Simulation summary

We ran r2SCAN with HSE06 band edges on Ta_Hf in m-hafnium(IV) oxide (remark: such peaks were too low in GaN; this method missed its lab check on levels) and found that its emission peak if radiative (hole capture at charge 0) is 3.64 eV.
We ran HISS on Zn on Si's site in alpha-quartz SiO2 in P3221 (net spin 1 μB at charge +1 and 0 μB at charge 0, in a metastable form at charge +1) (remark: it has rearranged away from the named sites; the same atoms are lower as another defect; one vibration describes it poorly; the carrier changes its orbital on the way; from an extrapolated curve; such barriers missed their lab check, and real ones can be far lower) and found that its classical capture barrier from the configuration-coordinate curves (hole capture at charge 0) is 0.00 eV.
When β-Ga2O3 (space group C2/m) doped with 3.2×10²¹ cm⁻³ Nb (8.33% substitution on the Ga sublattice) (uncharged dopants in a regular array, each next to 6 oxygen atoms, r2SCAN lattice as before doping, mirror-only site symmetry, SOC ignored) is calculated with TASK on r2SCAN geometries (remark: the same calculation in HSE06 missed its lab check; dopant states pin the Fermi level, so the carrier count is an estimate), the calculated change in the band gap on doping (between the host-like band edges) is 0.320 eV.
When Pt on Si's site in diamond cubic Si in Fd-3m (in its lowest form at each charge) is calculated with r²SCAN, the lowest principal value of the elastic dipole (positive if it expands the crystal) (charge +1, Fermi level at the valence band top) is -3.7 eV, the middle principal value of the elastic dipole (positive if it expands the crystal) (charge +1, Fermi level at the valence band top) is -3.1 eV and the highest principal value of the elastic dipole (positive if it expands the crystal) (charge +1, Fermi level at the valence band top) is 4.7 eV.
When H_i–N_As in GaAs (gallium monoarsenide) (lowest formation energy configuration for each q) is calculated with DD-r2SCAN, the lowest principal value of the elastic dipole (positive if it expands the crystal) (charge +1, Fermi level at the valence band top) is -7.8 eV, the middle principal value of the elastic dipole (positive if it expands the crystal) (charge +1, Fermi level at the valence band top) is -7.8 eV and the highest principal value of the elastic dipole (positive if it expands the crystal) (charge +1, Fermi level at the valence band top) is 3.6 eV.
When an H atom (of a hydroxyl; nearest O at 0.970 and 2.29 Å; its O has Zn at 1.99 Å (which has 4 O), Ga at 2.07 Å (5 O), In at 2.22 Å (3 O)) at interstitial H (charge -1; as a hydroxyl; nearest metals Zn at 2.5 Å, Ga at 2.6 Å, In at 2.7 Å, Zn at 2.8 Å and Ga at 3.0 Å) in low-density amorphous InGaZnO4 (5.53 g/cm³) is calculated with r²SCAN (remark: such values missed their lab check, which had only other elements; a learned potential made the glass; the structure isn't a minimum in HSE06; metals trap two of the electrons, and in HSE06 such forms are almost never as stable as charge +1; includes a lasting rearrangement of the glass), the quadrupole coupling C_Q of ²H is 0.284 MHz and the field-gradient asymmetry η is 0.01.
When Rh(111) with 25% of its top-layer atoms replaced by Mn is calculated with r2SCAN+rVV10 (remark: the added element's arrangement is assumed), the work function is 5.0 eV.
We ran r2SCAN+rVV10//rev-vdW-DF2 on H transfer from adsorbed Cp to the Al/Sc-terminated Al3Sc(111) surface to form cyclo[CCHCHCHCH]* and H* (remark: the same calculation in rev-vdW-DF2 missed its lab check) and found that its activation barrier from the adsorbed reactant is 1.63 eV.
When an ordered monolayer of the carboxylic acid C13H26O2 (R-COOH → RCOO* + ½ H2, R = dodecyl) on (110) face of bare molybdenum (surface density 3.58 molecules per nm², 1 in each cell) is calculated with BEEF-vdW on rev-vdW-DF2 geometries (remark: not checked against measurements; a carboxylate has bent over, and binds through its carbon too), the reaction energy per molecule (from the uncoated surface and the gas, negative if favourable) is -2.58 eV.
When an O atom (bonded to 4 In at 2.12 to 2.30 Å) in amorphous InGaZnO_x (In/Ga/Zn molar ratio 3/2/1) (non-defective cell, melt-quench realization 2) is calculated with r²SCAN (remark: such values missed their lab check; a learned potential made the glass), the quadrupole coupling C_Q of ¹⁷O is -2.23 MHz and the field-gradient asymmetry η is 0.41.
We ran GGA-PBEsol on F migration by the interstitial mechanism in zinc-blende GaP in F-43m (path: the lowest for long-range travel, charge -1) (remark: not checked against measurements) and found that its migration barrier is 0.95 eV, its migration volume (positive if pressure raises the barrier) is 0.3 Å³, its slope of the migration barrier with tensile biaxial strain in the (001) plane is -2 meV/%, its slope of the migration barrier with tensile strain under uniaxial stress along [110] (minimum over orientations) is -33 meV/% and its slope of the migration barrier with tensile strain under uniaxial stress along [110] (maximum over orientations) is 31 meV/%.
When the reaction Ti(NH)Br2* → Ti(NH)Br* + Br* on N/Ti-terminated TiN(100) is calculated with rev-vdW-DF2 (remark: this method puts whole depositions too far uphill), the reaction energy (each species adsorbed separately) is 0.89 eV.
We ran HSE06 ΔSCF on an O atom (bonded to 2 Zr at 1.93 to 1.94 Å with an angle of 157°; 1.2 Å into the amorphous ZrO2 from the interface) in a stack of amorphous ZrO2 on an amorphous SiO2 substrate (remark: atoms' shifts narrowly missed their lab check; one small model of the interface) and found that its core-level O 1s binding-energy shift (relative to the mean line inside the amorphous ZrO2) is -0.47 eV.
We ran rev-vdW-DF2//r2SCAN+rVV10 on the reaction S(surface) + 1/2 O2(g) → O(surface) + 1/2 S2(g) on monolayer MoS2, after replacing 11.5 S per nm² by O (1.40 nm² cell) (remark: not checked against measurements) and found that its mean reaction energy (from zero up to this coverage) is -0.29 eV.
We ran r²SCAN on Si_N in beta-trisilicon tetranitride in P63/m, no. 176 (N site, CN = 3 (Si), d_avg = 1.73 Å, M = 1 μB (q = 0), 0 μB (q = -1), metastable at q = -1) (remark: one charge is never the lowest (negative U); this method missed its lab check) and found that its transition level above valence band (0/-1) is 3.59 eV and its transition level below conduction band (0/-1) is 1.40 eV.
When the gas-phase dissociation Ga(acac) → Ga + acac (acac: acetylacetonato) is calculated with ωB97M-V//ωB97X-D3(BJ) (remark: not checked against measurements), the bond dissociation energy at 0 K is 4.29 eV.
We ran RPBE//rev-vdW-DF2 on the decomposition of adsorbed Al(acac)I2 to adsorbed Al(acac)I plus one I adatom on the Al/Rh termination of RhAl(110) (acac: acetylacetonate) (remark: the barrier may be too low, as DFT didn't follow the whole path) and found that its energy of the transition state relative to the gas-phase reactant is -1.44 eV.
We ran r²SCAN on a Ga atom (bonded to 4 O; to 5 O without the defect; 2.78 Å from the defect) at interstitial H (charge -1; as a hydroxyl; nearest metals Ga at 2.6 Å, Ga at 2.6 Å, Ga at 2.8 Å, Ga at 2.9 Å and Ga at 3.1 Å) in Ga2O3 in the amorphous state (remark: not checked against measurements; a learned potential made the glass; metals trap two of the electrons, and in HSE06 such forms are almost never as stable as charge +1; includes a lasting rearrangement of the glass; without the cell's charged background, about 0.2 eV higher per unit of positive charge; with the core hole its sign may differ) and found that its initial-state Ga 1s binding-energy shift (relative to its element's mean in the defect-free film) is -0.38 eV and its initial-state Ga 1s binding-energy shift (relative to the same atom without the defect) is 0.09 eV.
We ran HSE06 on r2SCAN+rVV10 geometries on a free-standing Hf0.5Zr0.5O2 slab (parent phase: non-polar orthorhombic Pbcn, orientation: (001), cation layers: 5) (Miller indices referred to a 5.0 × 5.7 × 5.2 Å cell, alternating Hf and Zr planes, clean surface) (remark: not checked against measurements; the k-mesh can miss a band edge) and found that its electron affinity (from the bulk band edge, mean of both faces) is 2.01 eV.
When MoO2Cl2 adsorbed on a full inhibitor layer of butanal (bound by butanal + H* → C4H9O*; 3.0 per nm²) on hydroxylated monoclinic ZrO2(-111), with 4.5 bridging OH per nm² (1.33 nm² cell) is calculated with transition-state theory on r2SCAN+rVV10 (remark: not checked against measurements; it binds more strongly between the inhibitors; rates may be too high at low temperature; with estimated vibrations), the Arrhenius activation energy of molecular desorption (400 °C) is 1.42 eV, the log10 of the prefactor of molecular desorption in s⁻¹ (400 °C) is 18.6, the log10 of the rate constant of molecular desorption in s⁻¹ (250 °C) is 4.9, the log10 of the rate constant of molecular desorption in s⁻¹ (400 °C) is 7.9 and the log10 of the rate constant of molecular desorption in s⁻¹ (550 °C) is 9.9.
When c-CeO2(110) (fluorite, Fm-3m, free-standing slab, 8 cation layers) (42 Å² surface cell, 4 H2O added to each of the top and bottom faces) is calculated with one-shot HSE06 on r2SCAN+rVV10 orbitals and geometries (remark: this method missed its lab check; sensitive to the arrangement of H; the k-mesh can miss a band edge), the ionisation energy (from the bulk band edge, mean of both faces) is 7.21 eV.
We ran r2SCAN+rVV10//rev-vdW-DF2 on COOH adsorbed on Al/Co-terminated CoAl(110) (remark: the same calculation in rev-vdW-DF2 missed its lab check; the slab's lower magnetic state isn't used) and found that its formation energy (against H2O(g), CH4(g) and H2(g)) is 0.87 eV.
We ran r²SCAN on an In atom (bonded to 6 O; 3.64 Å from the defect) at an O vacancy holding one H (charge +1; as H on metal; the missing O was bonded to 3 In and 1 Zn; nearest metals Zn at 1.6 Å, In at 2.1 Å, In at 2.6 Å, Zn at 3.0 Å and In at 3.0 Å) in amorphous InGaZnO_x (In/Ga/Zn molar ratio 5/1/3) (remark: not checked against measurements; a learned potential made the glass; without the cell's charged background, about 0.2 eV higher per unit of positive charge; with the core hole its sign may differ) and found that its initial-state In 1s binding-energy shift (relative to its element's mean in the defect-free film) is 0.09 eV and its initial-state In 1s binding-energy shift (relative to the same atom without the defect) is -0.02 eV.
We ran ωB97M-V/C-PCM//B3LYP-D4 with no outer waters and a literature proton hydration energy on the aqueous deprotonation step [MnO3(OH)]⁻ → [MnO4]²⁻ + H⁺ (remark: the same calculation in ωB97M-V/SMD missed its lab check) and found that its pKa at 25 °C is 17.7.
We ran r2SCAN+rVV10//rev-vdW-DF2 on the reaction Ru(MeCp)2(g) + 12 (CH3)2NNH2(g) → Ru(s) + 12 CH3NCH2(g) + 12 HCN(g) + 19 H2(g) (remark: this method missed its lab check, putting depositions too far uphill) and found that its electronic reaction energy is 25.46 eV, its reaction free energy with each gas at 1 bar (200 °C) is -1.16 eV, its reaction free energy with each gas at 1 bar (300 °C) is -5.53 eV and its reaction free energy with each gas at 1 bar (400 °C) is -9.97 eV.
When the gas-phase reaction e + WClBr → WBr + Cl⁺ + 2e is calculated with r2SCAN-D4//ωB97X-D3(BJ) (remark: not checked against measurements; a ground state's spin is unsure), the thermochemical threshold energy at 0 K is 17.58 eV.
We ran transition-state theory on r2SCAN+rVV10 on bis(ethylcyclopentadienyl)ruthenium adsorbed on a full inhibitor layer of (dimethylamino)trimethylsilane (bound by SiMe3(NMe2) → SiC4H12N* + CH3*; 0.9 per nm²) on clean amorphous Al2O3 (1.11 nm² supercell) (remark: not checked against measurements; one patch of a glass that a learned potential made; with estimated vibrations) and found that its Arrhenius activation energy of molecular desorption (250 °C) is 1.11 eV, its log10 of the prefactor of molecular desorption in s⁻¹ (250 °C) is 18.2, its log10 of the rate constant of molecular desorption in s⁻¹ (150 °C) is 5.0, its log10 of the rate constant of molecular desorption in s⁻¹ (250 °C) is 7.6 and its log10 of the rate constant of molecular desorption in s⁻¹ (350 °C) is 9.3.
We ran LAK on r2SCAN geometries on Ta-doped β-Ga2O3 (C2/m, 2.5% of Ga sites substituted, 9.5×10²⁰ cm⁻³) (periodic neutral impurity centers, 6 O in the first coordination shell, pristine r2SCAN lattice vectors, non-SOC calculation) (remark: not checked against measurements) and found that its magnetic moment per dopant is 0.99 μB, its magnetic moment on Ta is 0.72 μB and its magnetic moment on Ta's neighbors is 0.01 μB.
When calcium- and zirconium-codoped wurtzite Al0.75Sc0.25N, with 4.17% and 4.17% of cation sites occupied, respectively (single-domain, fully relaxed Al32Sc12Zr2Ca2N48 supercell, one special quasi-random structure) is calculated with GGA-PBEsol (remark: the same calculation in r2SCAN+rVV10 missed its lab check), the piezoelectric constant d33 is 23.2 pm/V, the piezoelectric constant d31 is -8.7 pm/V, the piezoelectric constant d15 is -3.4 pm/V and the piezoelectric constant d33,f of a clamped film (along c) is 12.22 pm/V.
When an O atom (bonded to C, and to Ge of the surface; accepting an H bond from O) of intact adsorbed acetylacetone (enol) on bare Ge(100), with buckled dimers (p(2×2)) (coverage 0.78 per nm²) is calculated with PBEsol ΔSCF on r2SCAN+rVV10 geometries (remark: not checked against measurements), the core-level O 1s binding-energy shift (relative to O bonded to C in gaseous Hacac) is -1.24 eV.
We ran PBE0-D3(BJ)/SMD//B3LYP-D4 on H3O⁺-promoted acid hydrolysis of the Si–N bond at the Si(OH)2-NH unit of the silicon nitride model ring Si(OH)2NH(SiH2NH)3 in water (3 extra explicit H2O, [etchant] = 1 M, associative pathway) (remark: this method missed its lab check; ωB97M-V's Si-N barriers are far below those from measured etch rates) and found that its Gibbs energy barrier at 25 °C (largest rise from the reactants or any minimum reached first) is 43.0 kJ/mol and its log10 of the Eyring rate per bond in s⁻¹ (25 °C, 1 mol/L of etchant) is 5.3.
We ran r2SCAN+rVV10 on Pca2₁ Hf0.5Zr0.5O2 with 6.25% La on cation sites, compensated by vacancies on 1.56% of O sites (epitaxial constraint: polar phase (111), biaxial strain +1%, orientation of lowest energy for this phase, 1 SQS, Hf15Zr15La2O63) and found that its effective coordination number of La is 6.6, its mean bond length of La is 2.402 Å, its effective coordination number of Hf is 6.7, its mean bond length of Hf is 2.138 Å, its effective coordination number of Zr is 6.5 and its mean bond length of Zr is 2.146 Å.